First-principles data

[r²SCAN] Mo₄BeB₃ (No. 25): density of electronic states at ε_F = 0.40 per eV per atom
[r²SCAN+rVV10] C₁₆H₁₃NO₂S (No. 9): VB1–VB2 splitting = 0.00 eV
[r²SCAN+U] Ta₃W(PO₄)₆ (No. 146): magnitude of the W spin magnetic moment with spin-orbit coupling = 1.49 μB, net spin moment μ_S from a spin-orbit calculation = 2.96 μB per formula unit
[r²SCAN+rVV10] La₂AgBi₄ (No. 115): shortest Ag–Bi bond length = 2.82 Å, d_NN(Bi–Bi) = 3.28 Å, shortest La–Ag bond length = 3.31 Å
[r²SCAN+rVV10 shifted to the HSE06 gap] C₁₆H₂₀Br₆N₆O₂Re (No. 2): direct absorption edge (α = 1 μm⁻¹) = 3.16 eV, calculated E_onset − E_g = 0.22 eV, direct absorption edge (α = 10 μm⁻¹) = 4.13 eV, α at 589 nm (direct transitions only) = 0.00 per μm, photovoltaic efficiency limit of a 0.5 μm film from direct optical transitions = 1.5 %
[r²SCAN] Y3Mg2Ru (Cmmm): worst-axis resistivity scaling figure of merit ρ_0 × λ = 36.6 ×10⁻¹⁶ Ω m²
[r²SCAN+rVV10] Ag₂AuGeTe₄ (No. 121): cell volume per atom = 30.2 Å³ per atom
[r²SCAN+U] Sr₂YNi₂AlO₇ (No. 46): modulus of rigidity = 55.7 GPa, elastic modulus (E) = 145 GPa, lateral contraction ratio ν = 0.30, ρ = 5.17 g/cc, B = 119 GPa, universal elastic anisotropy (A_U) = 0.76